Simulation summary

| compound | space group | case | method | remark | result |
|---|---|---|---|---|---|
| GeSi3 | P-4m2 | Sn_Ge, an ordered alloy | r2SCAN meta-GGA | may be far off, from a poor partition | Bader charge of the Sn atom in charge state 0 0.17 e |
| the aqueous cleavage of the Si-O bond of Si(OSiH3)3-OH (a cluster model of SiO2) by HF | - | 3 further explicit waters, etchant at 1 mol/L, associative path | r2SCAN-D4/SMD//B3LYP-D4 | this method missed its lab check | effective activation Gibbs energy at 25 °C (maximum rise above the lowest preceding minimum, reactants included) 52.5 kJ mol⁻¹; decadic logarithm of the Eyring–Polanyi rate per bond in s⁻¹ at 25 °C with etchant at 1 mol dm⁻³ 3.6 |